Relaxed structures from a DFT study of a Si vacancy near the interface of ZrO2/SiO2 on Si(001)

They can include metastable forms and reference structures, such as a clean host or a free molecule. Learned potentials proposed many of the starting structures, and made any amorphous part.

A periodic cell (H4O130Si121Zr33, charge -1, net moment 1 μB), relaxed in r2SCAN:
288
Lattice="10.8885 0 0 0 10.8885 0 1.0815 -0.3679 38.1182" pbc="T T T"
O 2.945 8.318 0.001
O 2.82 2.773 0.165
O 8.278 8.151 0.224
Si 4.002 3.893 0.335
Si 9.423 9.305 0.325
Si 1.955 7.09 0.444
Si 1.563 1.774 0.467
Si 7.164 7.011 0.55
Si 4.05 9.435 0.485
Si 7.471 1.84 0.633
Si 9.138 3.624 0.672
Si 0.188 8.18 1.62
Si 2.791 0.109 1.694
Si 5.631 2.822 1.719
Si 8.44 0.055 1.773
Si 2.995 5.505 1.774
Si 5.585 8.231 1.793
Si 0.07 2.806 1.901
Si 8.263 5.431 1.869
Si 4.221 1.452 3.075
Si 1.517 4.207 3.13
Si 9.719 6.843 3.095
Si 1.498 9.564 3.06
Si 6.976 9.617 3.105
Si 9.752 1.332 3.243
Si 6.876 4.151 3.232
Si 4.303 6.843 3.194
Si 0.224 -0.017 4.544
Si 5.577 0.067 4.455
Si 8.312 2.745 4.491
Si 2.889 2.84 4.489
Si 0.18 5.537 4.514
Si 2.877 8.224 4.462
Si 8.305 8.207 4.465
Si 5.593 5.514 4.623
Si 1.569 1.412 5.84
Si 6.935 1.415 5.835
Si 9.686 4.134 5.831
Si 9.686 9.538 5.833
Si 1.548 6.873 5.874
Si 6.939 6.896 5.946
Si 4.255 9.567 5.852
Si 4.185 4.219 5.966
Si 8.329 0.038 7.148
Si 2.913 0.048 7.215
Si 5.587 2.784 7.199
Si 11.07 2.767 7.175
Si 8.336 5.49 7.223
Si 11.036 8.185 7.199
Si 2.9 5.671 7.394
Si 5.506 8.216 7.359
Si 9.667 1.411 8.505
Si 1.539 4.136 8.535
Si 1.5 9.56 8.493
Si 7.025 9.574 8.537
Si 4.306 1.385 8.576
Si 6.909 4.168 8.563
Si 9.73 6.804 8.59
Si 4.007 7.191 9.086
Si 11.017 -0.004 9.842
Si 5.701 0.022 9.914
Si 2.944 2.791 9.871
Si 8.295 2.751 9.898
Si 11.092 5.436 9.944
Si 8.355 8.177 9.912
Si 5.553 5.548 9.963
Si 4.395 9.263 10.925
Si 1.782 6.828 10.974
Si 1.589 1.321 11.077
Si 9.703 4.047 11.23
Si 7.043 1.34 11.314
Si 4.327 4.078 11.327
Si 7.035 6.777 11.288
Si 9.735 9.505 11.284
Si 3.009 10.755 12.229
Si 11.1 2.606 12.451
Si 11.232 8.096 12.453
Si 8.378 5.407 12.624
Si 2.951 5.511 12.579
Si 5.702 8.172 12.613
Si 8.353 -0.072 12.711
Si 5.685 2.679 12.683
Si 1.553 4.019 13.719
Si 1.701 9.541 13.705
Si 4.256 1.181 13.814
Si 9.803 1.292 13.939
Si 9.812 6.799 13.894
Si 4.277 6.889 14.024
Si 7.02 4.069 14.063
Si 7.019 9.459 14.163
Si 2.645 2.439 15.02
Si 0.584 0.128 15.129
Si 10.96 5.154 15.077
Si 8.754 2.936 15.213
Si 3.307 8.728 15.207
Si 5.101 10.368 15.222
Si 5.881 5.752 15.304
Si 8.292 7.821 15.436
O 1.581 1.337 15.606
O 9.856 4.069 15.707
O 7.123 6.721 15.746
H 0.857 5.774 16.17
O 3.121 3.22 16.382
O 11.229 10.189 16.538
H 5.33 -0.02 16.611
O 8.23 2.155 16.562
O 5.148 5.429 16.736
O 2.525 8.613 16.691
O 8.944 8.058 16.95
Si 1.313 9.322 17.519
Si 2.638 3.33 17.92
O 6.547 3.587 17.907
Si 7.908 2.72 18.037
O 10.069 5.891 18.024
O 1.12 3.95 18.065
Si 5.347 4.649 18.121
Si 9.817 7.485 18.194
O 11.256 8.22 18.239
O 9.281 3.45 18.547
O 2.691 1.867 18.588
O 3.868 4.161 18.61
Si 10.561 4.472 18.646
O 1.973 10.231 18.695
O 7.469 1.543 19.037
O 5.928 5.57 19.331
Si 2.075 0.726 19.525
O 9.037 7.736 19.637
O 0.58 1.239 19.931
O 6.651 10.116 20.032
O 10.794 4.72 20.23
Si 7.544 0.574 20.307
O 9.131 0.249 20.503
Si 6.385 5.196 20.836
O 2.947 0.55 20.881
Si 10.407 1.018 21.103
O 7.845 4.566 21.109
Si 9.217 8.001 21.229
Zr 5.978 8.819 21.346
O 5.314 4.147 21.497
O 6.358 6.66 21.558
O 10.395 8.96 21.601
O 7.088 1.228 21.708
O 3.28 5.749 21.746
Zr 9.757 4.473 21.828
O 10.043 2.407 21.928
O 4.13 8.234 21.968
O 7.869 8.585 22.045
O 9.352 6.603 22.104
O 2.877 3.137 22.201
Si 3.922 4.353 22.258
O 1.541 7.647 22.252
O 11.066 0.28 22.396
Si 3.02 7.166 22.465
O 5.352 10.31 22.637
Zr 3.171 1.017 22.793
O 11.314 4.808 23.2
Zr 0.684 9.216 23.188
Zr 7.596 6.63 23.371
O 2.578 9.952 23.364
Zr 6.596 0.863 23.606
O 4.901 1.958 23.669
O 1.632 1.804 23.816
O 3.879 4.572 23.918
O 6.479 5.015 23.929
Zr 10.445 1.539 24.03
O 8.872 4.873 23.997
O 8.427 2 24.086
O 3.347 7.186 24.134
O 5.895 7.621 24.116
Zr 1.868 3.823 24.225
Zr 4.44 9.2 24.218
Zr 10.432 6.02 24.816
O 11.465 7.836 24.777
O 10.645 10.611 24.837
O 8.726 7.458 24.852
O 6.252 10.148 24.965
Zr 7.538 3.627 25.14
Zr 5.039 5.939 25.091
O 3.733 0.308 25.183
O 10.998 3.086 25.335
O 6.599 1.683 25.638
O 1.387 5.468 25.558
Zr 4.546 2.21 25.822
O 2.72 3.029 25.995
O 5.605 4.019 26.059
Zr 2.14 7.307 26.138
O 3.728 8.747 26.137
O 6.702 6.288 26.449
O 3.763 6.018 26.643
O 8.601 9.776 26.619
O 9.785 6.009 26.701
Zr 6.805 -0.213 26.862
Zr 8.304 7.599 26.873
Zr 10.523 10.419 26.917
O 1.484 0.793 27.007
O 1.298 9.134 27.009
Zr 3.047 10.464 27.028
O 8.009 3.759 27.05
O 9.934 1.471 27.159
Zr 0.944 2.744 27.248
O 4.727 0.893 27.473
O 6.477 8.852 27.703
Zr 6.507 4.92 28.029
O 9.99 7.975 28.124
O 1.871 6.856 28.195
O 7.28 1.139 28.328
O 10.406 3.945 28.335
O 2.259 3.76 28.459
Zr 8.909 2.496 28.565
O 4.911 3.679 28.606
Zr 3.365 5.472 28.654
O 8.036 6.203 28.683
Zr 9.975 5.896 28.892
O 5.214 6.406 29.005
O 2.827 9.666 29.016
O 10.622 10.354 29.036
Zr 0.852 8.539 29.142
Zr 5.609 1.877 29.377
O 0.864 1.897 29.539
O 7.306 3.475 29.573
Zr 5.774 8.351 29.56
O 5.411 10.527 29.853
O 3.709 1.521 30.041
O 11.045 6.996 30.286
Zr 2.325 2.979 30.385
O 9.236 1.868 30.475
O 2.85 5.13 30.541
O 7.389 8.239 30.569
Zr 3.583 10.373 30.705
Zr 10.88 0.502 30.783
O 9.555 4.67 30.929
O 4.432 8.504 31.102
O 0.975 9.403 31.063
O 5.84 2.517 31.44
Zr 7.918 3.269 31.599
O 1.942 0.914 31.804
O 1.046 3.704 31.887
Si 7.701 8.435 32.145
O 3.516 3.416 32.249
Si 10.572 4.535 32.169
O 7.064 4.97 32.273
O 9.168 7.888 32.408
Zr 11.168 7.933 32.363
O 9.866 0.086 32.492
O 2.414 7.246 32.466
O 7.44 9.979 32.531
Si 4.831 2.626 32.719
Zr 2.521 5.21 32.683
O 7.811 1.729 32.84
O 11.221 5.862 32.811
O 3.174 9.875 32.91
O 6.508 7.614 32.968
Si 8.395 0.264 33.148
O 4.25 1.147 33.093
Si 2.732 0.521 33.196
O 4.729 5.968 33.186
Zr 4.07 8.002 33.203
O 9.751 3.642 33.287
Si 6.376 5.964 33.314
O 5.429 3.342 34.057
O 11.173 8.764 34.165
O 1.904 0.824 34.514
O 2.409 5.246 34.644
O 7.184 5.854 34.723
O 8.246 0.099 34.77
Si 9.969 3.478 34.95
O 3.391 7.647 35.046
O 11.493 2.92 35.288
O 8.769 2.545 35.458
O 3.468 2.574 35.529
O 9.627 4.951 35.508
O 9.23 7.502 35.456
Si 5.096 2.829 35.594
Si 10.721 8.179 35.601
O 6.181 1.6 35.727
Si 1.938 1.987 35.661
Si 8.469 6.09 35.706
Si 2.41 6.491 35.683
Si 7.795 1.28 35.785
O 11.791 7.017 35.946
O 5.417 3.833 36.837
O 10.777 9.257 36.838
O 1.847 1.293 37.118
O 2.835 5.929 37.142
O 7.84 6.025 37.198
O 8.135 0.834 37.285
H 10.683 3.671 37.449
H 5.771 9.632 37.382

A periodic cell (H4O130Si121Zr33, charge -1, net moment 3 μB), relaxed in r2SCAN:
288
Lattice="10.8885 0 0 0 10.8885 0 1.0815 -0.3679 38.1182" pbc="T T T"
O 2.864 2.737 0.144
O 8.323 8.117 0.208
Si 4.043 3.861 0.318
Si 9.464 9.275 0.312
Si 2.006 7.055 0.425
Si 1.605 1.742 0.451
Si 7.21 6.977 0.538
Si 4.102 9.391 0.461
Si 7.517 1.805 0.609
Si 9.189 3.585 0.645
Si 0.244 8.154 1.591
Si 2.832 0.063 1.659
Si 5.679 2.785 1.691
Si 8.483 0.025 1.758
Si 8.322 5.393 1.842
Si 3.038 5.468 1.758
Si 5.636 8.197 1.78
Si 0.115 2.774 1.889
Si 4.274 1.394 3.03
Si 1.534 9.539 3.045
Si 1.571 4.167 3.117
Si 9.797 6.8 3.057
Si 7.033 9.574 3.089
Si 9.793 1.302 3.228
Si 6.932 4.11 3.199
Si 4.348 6.808 3.173
Si 5.626 0.023 4.43
Si 2.944 2.771 4.442
Si 2.912 8.192 4.432
Si 8.395 8.167 4.419
Si 0.26 -0.041 4.537
Si 8.358 2.712 4.479
Si 0.246 5.506 4.503
Si 5.648 5.466 4.58
Si 1.613 1.387 5.83
Si 6.982 1.365 5.817
Si 9.745 4.101 5.814
Si 4.288 9.526 5.819
Si 9.732 9.503 5.833
Si 4.239 4.141 5.895
Si 1.623 6.838 5.871
Si 7.034 6.845 5.863
Si 2.949 0.016 7.193
Si 8.351 -0.009 7.153
Si 5.637 2.74 7.166
Si 0.239 2.758 7.178
Si 8.389 5.452 7.196
Si 5.597 8.135 7.212
Si 0.212 8.164 7.191
Si 3.051 5.618 7.309
Si 9.721 1.37 8.492
Si 6.973 4.108 8.531
Si 1.617 4.172 8.501
Si 1.592 9.504 8.535
Si 6.996 9.518 8.517
Si 4.316 1.382 8.551
Si 9.747 6.81 8.565
Si 11.058 -0.026 9.848
Si 5.558 5.503 9.797
Si 3.019 8.081 9.768
Si 5.686 0.01 9.891
Si 8.339 2.714 9.873
Si 2.954 2.796 9.858
Si 11.111 5.445 9.907
Si 8.351 8.171 9.899
Si 1.562 1.379 11.088
Si 9.685 4.087 11.21
Si 1.615 6.838 11.204
Si 6.944 6.791 11.201
Si 4.328 9.485 11.169
Si 7.021 1.354 11.302
Si 4.333 4.127 11.265
Si 9.7 9.531 11.28
Si 2.966 0.061 12.397
Si 11.06 2.655 12.454
Si 2.963 5.511 12.608
Si 8.321 5.463 12.575
Si 5.671 8.171 12.631
Si 11.115 8.167 12.582
Si 8.326 -0.042 12.714
Si 5.668 2.729 12.667
Si 1.531 4.043 13.731
Si 1.664 9.602 13.76
Si 4.273 1.299 13.932
Si 9.78 1.324 13.949
Si 9.724 6.814 13.937
Si 7.009 4.117 14.04
Si 4.25 6.908 14.06
Si 6.991 9.473 14.163
Si 2.624 2.509 15.078
Si 10.929 5.184 15.083
Si 0.559 0.185 15.178
Si 8.726 2.974 15.208
Si 3.275 8.762 15.232
Si 5.85 5.762 15.328
Si 5.085 10.392 15.252
Si 8.233 7.842 15.472
O 1.564 1.391 15.645
O 9.842 4.086 15.715
O 7.056 6.76 15.805
H 0.82 5.817 16.173
O 3.066 3.314 16.43
O 8.171 2.209 16.552
O 11.197 10.249 16.588
H 5.357 -0.063 16.655
O 2.485 8.639 16.709
O 5.12 5.398 16.75
O 8.902 8.102 16.972
Si 1.282 9.356 17.545
Si 7.871 2.732 18.046
Si 2.593 3.382 17.97
O 6.484 3.562 17.977
O 10.024 5.926 18.028
O 1.073 3.989 18.1
Si 5.309 4.657 18.157
Si 9.778 7.519 18.211
O 11.218 8.255 18.257
O 9.236 3.483 18.549
O 2.66 1.905 18.605
O 3.824 4.206 18.668
Si 10.51 4.509 18.662
O 1.968 10.253 18.714
O 7.489 1.514 19.018
O 5.915 5.597 19.34
Si 2.059 0.751 19.539
O 9.002 7.761 19.655
O 11.447 1.25 19.939
O 6.642 10.115 20.035
O 10.746 4.759 20.242
Si 7.535 0.572 20.309
O 9.118 0.244 20.532
Si 6.375 5.209 20.843
O 2.937 0.57 20.889
Si 10.395 1.022 21.117
O 7.83 4.57 21.114
Si 9.2 8.013 21.247
Zr 5.97 8.822 21.351
O 5.303 4.156 21.495
O 6.354 6.67 21.57
O 10.385 8.965 21.612
O 7.065 1.242 21.698
O 3.268 5.754 21.746
Zr 9.735 4.476 21.849
O 10.035 2.413 21.939
O 4.123 8.237 21.974
O 9.334 6.612 22.115
O 7.856 8.601 22.068
O 2.867 3.142 22.206
Si 3.912 4.359 22.258
O 1.533 7.653 22.255
O 11.062 0.285 22.405
Si 3.011 7.17 22.468
O 5.34 10.317 22.637
Zr 3.167 1.02 22.802
O 11.308 4.813 23.206
Zr 0.678 9.22 23.196
Zr 7.588 6.639 23.386
O 2.572 9.955 23.368
Zr 6.589 0.867 23.601
O 4.896 1.965 23.674
O 1.627 1.805 23.823
O 3.872 4.579 23.917
O 6.474 5.016 23.927
Zr 10.441 1.539 24.042
O 8.867 4.876 24.002
O 8.421 2 24.083
O 3.34 7.189 24.137
O 5.887 7.624 24.126
Zr 1.864 3.825 24.226
Zr 4.434 9.203 24.22
Zr 10.43 6.021 24.821
O 11.463 7.836 24.782
O 10.642 10.607 24.84
O 8.727 7.461 24.861
O 6.254 10.148 24.958
Zr 7.532 3.626 25.139
Zr 5.035 5.938 25.092
O 3.735 0.305 25.183
O 10.995 3.089 25.338
O 6.596 1.68 25.637
O 1.386 5.467 25.562
Zr 4.545 2.206 25.828
O 2.72 3.028 25.994
O 5.602 4.016 26.057
Zr 2.141 7.306 26.138
O 3.73 8.745 26.14
O 6.707 6.277 26.446
O 3.763 6.016 26.642
O 8.602 9.771 26.622
O 9.785 6.003 26.706
Zr 6.804 -0.222 26.857
Zr 8.304 7.594 26.879
Zr 10.523 10.411 26.918
O 1.486 0.787 27.002
O 8.011 3.751 27.047
O 1.3 9.128 27.011
Zr 3.048 10.459 27.033
O 9.937 1.464 27.151
Zr 0.948 2.738 27.248
O 4.732 0.882 27.473
O 6.481 8.84 27.696
Zr 6.511 4.91 28.028
O 9.991 7.968 28.128
O 1.876 6.851 28.196
O 7.287 1.129 28.322
O 10.409 3.936 28.332
O 2.264 3.754 28.456
Zr 8.912 2.486 28.561
O 4.916 3.663 28.599
Zr 3.368 5.466 28.651
O 8.036 6.195 28.685
Zr 9.975 5.886 28.893
O 5.219 6.393 29
O 2.83 9.659 29.015
O 10.626 10.347 29.034
Zr 0.855 8.529 29.141
Zr 5.618 1.866 29.372
O 0.875 1.887 29.532
O 7.313 3.466 29.569
Zr 5.785 8.336 29.556
O 5.422 10.51 29.847
O 3.719 1.505 30.036
O 11.052 6.981 30.283
Zr 2.338 2.966 30.378
O 9.245 1.859 30.468
O 2.864 5.115 30.537
O 7.401 8.22 30.563
Zr 3.597 10.358 30.702
Zr 10.892 0.492 30.779
O 9.564 4.658 30.923
O 4.442 8.487 31.093
O 0.981 9.39 31.059
O 5.851 2.502 31.43
Zr 7.929 3.254 31.595
O 1.953 0.898 31.798
O 1.057 3.689 31.877
Si 7.712 8.42 32.138
O 3.528 3.397 32.244
Si 10.583 4.519 32.162
O 7.076 4.957 32.264
O 9.179 7.875 32.404
Zr 11.179 7.916 32.358
O 9.875 0.071 32.482
O 2.426 7.229 32.459
O 7.448 9.965 32.514
Si 4.843 2.607 32.711
Zr 2.532 5.192 32.676
O 7.819 1.713 32.832
O 11.232 5.844 32.806
O 3.186 9.857 32.901
O 6.519 7.599 32.964
Si 8.404 0.247 33.135
O 4.264 1.126 33.078
Si 2.744 0.502 33.188
O 4.743 5.95 33.181
Zr 4.082 7.983 33.197
O 9.764 3.62 33.276
Si 6.391 5.949 33.308
O 5.45 3.318 34.046
O 11.194 8.745 34.157
O 1.922 0.8 34.508
O 2.422 5.222 34.635
O 7.203 5.837 34.714
O 8.26 0.073 34.755
Si 9.989 3.454 34.939
O 3.405 7.625 35.038
O 11.514 2.897 35.271
O 8.79 2.519 35.447
O 9.252 7.48 35.444
O 3.49 2.553 35.515
O 9.648 4.927 35.494
Si 5.119 2.806 35.583
Si 10.743 8.158 35.593
O 6.203 1.575 35.719
Si 1.96 1.967 35.651
Si 8.492 6.068 35.695
Si 2.427 6.465 35.675
Si 7.816 1.253 35.774
O 11.808 6.993 35.938
O 5.446 3.813 36.82
O 10.805 9.238 36.825
O 1.875 1.272 37.108
O 2.857 5.895 37.127
O 7.869 5.998 37.188
O 8.169 0.796 37.267
H 10.742 3.63 37.424
H 5.827 9.594 37.362
O 4.101 7.89 38.086

A periodic cell (H4O130Si121Zr33, charge -2), relaxed in r2SCAN:
288
Lattice="10.8885 0 0 0 10.8885 0 1.0815 -0.3679 38.1182" pbc="T T T"
O 2.917 8.215 0.003
O 2.803 2.694 0.153
O 8.253 8.062 0.206
Si 9.395 9.217 0.344
Si 3.998 3.795 0.354
Si 1.549 1.692 0.46
Si 7.136 6.929 0.55
Si 1.922 6.995 0.459
Si 4.022 9.333 0.486
Si 7.452 1.738 0.64
Si 9.115 3.523 0.664
Si 0.143 8.086 1.644
Si 2.759 0.007 1.676
Si 5.609 2.683 1.742
Si 8.239 5.335 1.849
Si 2.99 5.418 1.773
Si 5.567 8.146 1.801
Si 8.404 10.841 1.802
Si 10.938 2.715 1.893
Si 4.21 1.27 3.09
Si 1.51 4.114 3.106
Si 9.651 6.749 3.123
Si 1.457 9.488 3.055
Si 9.733 1.246 3.243
Si 6.874 4.039 3.214
Si 4.288 6.761 3.201
Si 6.949 9.504 3.156
Si 2.876 2.699 4.421
Si 2.851 8.169 4.441
Si 8.297 2.641 4.503
Si 0.165 5.448 4.483
Si 5.605 5.408 4.592
Si 8.22 8.082 4.562
Si 0.183 10.787 4.56
Si 5.525 10.759 4.557
Si 1.553 1.347 5.819
Si 6.922 1.286 5.844
Si 9.699 4.049 5.809
Si 4.182 4.058 5.84
Si 1.541 6.792 5.812
Si 9.647 9.45 5.866
Si 4.213 9.309 6.006
Si 6.796 6.763 6.08
Si 2.925 0.016 7.176
Si 0.223 2.744 7.176
Si 5.619 2.731 7.163
Si 8.378 5.423 7.196
Si 3.097 5.664 7.171
Si 11.088 8.145 7.186
Si 8.238 10.773 7.213
Si 4.964 7.504 7.848
Si 1.667 4.213 8.435
Si 9.686 1.329 8.474
Si 4.319 1.368 8.545
Si 7.007 4.075 8.535
Si 6.825 9.343 8.522
Si 1.569 9.54 8.516
Si 9.738 6.808 8.561
Si 3.196 8.243 9.634
Si 5.696 5.674 9.662
Si 11.072 0.01 9.839
Si 2.997 2.849 9.815
Si 5.748 0.039 9.883
Si 8.385 2.718 9.867
Si 0.287 5.479 9.86
Si 8.38 8.216 9.894
Si 1.6 1.432 11.048
Si 4.405 4.25 11.143
Si 1.758 6.889 11.073
Si 9.747 4.119 11.176
Si 7.038 6.821 11.216
Si 4.382 9.577 11.19
Si 7.07 1.385 11.293
Si 9.748 9.561 11.266
Si 2.997 0.133 12.386
Si 11.109 2.694 12.429
Si 11.226 8.202 12.496
Si 5.72 2.822 12.588
Si 8.403 5.492 12.569
Si 3.036 5.569 12.551
Si 5.727 8.21 12.612
Si 8.377 -0.011 12.702
Si 1.595 4.094 13.681
Si 1.713 9.645 13.734
Si 4.33 1.384 13.88
Si 9.83 1.364 13.928
Si 9.825 6.858 13.889
Si 7.064 4.153 14.013
Si 4.309 6.955 14.042
Si 7.046 9.513 14.146
Si 2.676 2.56 15.043
Si 10.995 5.219 15.054
Si 0.607 0.225 15.153
Si 8.776 3.011 15.186
Si 3.333 8.821 15.204
Si 5.14 10.465 15.205
Si 5.918 5.802 15.3
Si 8.309 7.883 15.432
O 1.626 1.428 15.604
O 9.898 4.126 15.684
O 7.145 6.784 15.762
H 0.885 5.83 16.158
O 3.097 3.354 16.412
O 8.224 2.25 16.537
H 5.4 0.022 16.608
O 11.251 10.305 16.577
O 5.2 5.441 16.735
O 2.545 8.701 16.688
O 8.967 8.133 16.944
Si 1.336 9.405 17.525
Si 7.913 2.758 18.032
Si 2.631 3.416 17.952
O 6.515 3.573 17.973
O 10.082 5.962 18.021
O 1.111 4.018 18.099
Si 5.356 4.687 18.137
Si 9.835 7.556 18.19
O 11.274 8.296 18.235
O 9.269 3.522 18.538
O 2.701 1.945 18.604
O 3.864 4.249 18.639
Si 10.548 4.541 18.656
O 2.014 10.293 18.707
O 7.542 1.534 19.004
O 5.955 5.614 19.334
Si 2.101 0.788 19.537
O 9.053 7.792 19.635
O 0.597 1.279 19.937
O 6.677 10.133 20.018
O 10.772 4.78 20.241
Si 7.572 0.589 20.296
O 9.156 0.259 20.52
Si 6.394 5.219 20.842
O 2.975 0.602 20.887
Si 10.429 1.04 21.11
O 7.847 4.578 21.118
Si 9.222 8.027 21.234
Zr 5.988 8.839 21.332
O 5.314 4.169 21.488
O 6.367 6.678 21.569
O 10.401 8.98 21.62
O 7.1 1.253 21.686
O 3.284 5.767 21.75
Zr 9.756 4.492 21.846
O 10.059 2.428 21.933
O 4.142 8.248 21.966
O 7.873 8.61 22.047
O 9.348 6.624 22.1
O 2.878 3.159 22.209
Si 3.927 4.371 22.261
O 1.552 7.667 22.25
O 11.094 0.302 22.399
Si 3.03 7.185 22.467
O 5.383 10.314 22.622
Zr 3.183 1.039 22.812
O 11.322 4.83 23.207
Zr 0.698 9.233 23.196
Zr 7.6 6.649 23.379
O 2.592 9.968 23.357
Zr 6.615 0.877 23.592
O 4.926 1.976 23.655
O 1.636 1.823 23.829
O 3.891 4.588 23.921
O 6.487 5.029 23.93
Zr 10.455 1.553 24.035
O 8.879 4.89 23.997
O 8.437 2.015 24.078
O 3.355 7.203 24.134
O 5.905 7.632 24.128
Zr 1.879 3.84 24.233
Zr 4.452 9.22 24.217
Zr 10.44 6.033 24.825
O 11.476 7.847 24.78
O 10.652 10.62 24.835
O 8.736 7.471 24.859
O 6.264 10.162 24.956
Zr 7.539 3.635 25.14
Zr 5.049 5.953 25.097
O 3.745 0.323 25.168
O 10.998 3.104 25.337
O 6.608 1.693 25.631
O 1.395 5.482 25.566
Zr 4.546 2.213 25.811
O 2.721 3.047 26.004
O 5.612 4.032 26.066
Zr 2.152 7.32 26.142
O 3.743 8.758 26.139
O 6.712 6.293 26.451
O 3.771 6.028 26.646
O 8.609 9.78 26.623
O 9.79 6.012 26.707
Zr 6.797 -0.212 26.859
Zr 8.308 7.607 26.88
Zr 10.528 10.423 26.914
O 1.489 0.799 27.002
O 1.304 9.138 27.011
Zr 3.059 10.476 27.029
O 8.017 3.76 27.05
O 9.941 1.476 27.151
Zr 0.948 2.748 27.245
O 4.758 0.884 27.471
O 6.492 8.845 27.704
Zr 6.511 4.915 28.026
O 9.992 7.973 28.134
O 1.883 6.863 28.199
O 7.297 1.135 28.325
O 10.41 3.944 28.337
O 2.259 3.761 28.462
Zr 8.915 2.492 28.564
O 4.909 3.685 28.613
Zr 3.371 5.468 28.655
O 8.037 6.199 28.687
Zr 9.973 5.891 28.895
O 5.218 6.403 29.003
O 2.825 9.671 29.02
O 10.627 10.353 29.032
Zr 0.853 8.532 29.145
Zr 5.615 1.871 29.361
O 0.865 1.892 29.535
O 7.307 3.464 29.57
Zr 5.779 8.341 29.557
O 5.424 10.515 29.853
O 3.714 1.51 30.025
O 11.049 6.981 30.286
Zr 2.332 2.967 30.378
O 9.239 1.858 30.473
O 2.858 5.119 30.541
O 7.39 8.208 30.568
Zr 3.6 10.364 30.704
Zr 10.885 0.492 30.779
O 9.552 4.653 30.933
O 4.436 8.49 31.1
O 0.96 9.387 31.067
O 5.841 2.5 31.435
Zr 7.918 3.247 31.598
O 1.947 0.894 31.792
O 1.046 3.686 31.88
Si 7.696 8.408 32.143
O 3.517 3.393 32.247
Si 10.57 4.512 32.172
O 7.055 4.949 32.261
O 9.162 7.861 32.408
Zr 11.161 7.915 32.369
O 9.864 0.062 32.479
O 2.408 7.228 32.468
O 7.436 9.955 32.514
Si 4.832 2.602 32.716
Zr 2.518 5.188 32.679
O 7.808 1.702 32.832
O 11.217 5.84 32.812
O 3.169 9.85 32.907
O 6.503 7.59 32.97
Si 8.393 0.236 33.136
O 4.25 1.118 33.072
Si 2.73 0.497 33.186
O 4.722 5.944 33.175
Zr 4.06 7.977 33.21
O 9.751 3.611 33.285
Si 6.369 5.938 33.306
O 5.427 3.304 34.062
O 11.152 8.737 34.174
O 1.896 0.793 34.498
O 2.409 5.204 34.635
O 7.173 5.814 34.712
O 8.25 0.053 34.753
Si 9.966 3.435 34.952
O 3.386 7.599 35.049
O 11.494 2.884 35.279
O 3.468 2.524 35.522
O 8.77 2.491 35.451
O 9.614 4.905 35.508
O 9.215 7.453 35.45
Si 5.098 2.774 35.598
Si 10.704 8.135 35.608
O 6.183 1.541 35.707
Si 1.935 1.945 35.658
Si 8.453 6.043 35.707
Si 2.4 6.441 35.686
Si 7.797 1.224 35.781
O 11.778 6.97 35.923
O 5.425 3.752 36.855
O 10.758 9.193 36.857
O 1.838 1.232 37.102
O 2.796 5.856 37.14
O 7.808 5.963 37.186
O 8.135 0.757 37.272
H 10.654 3.541 37.429
H 5.737 9.522 37.373
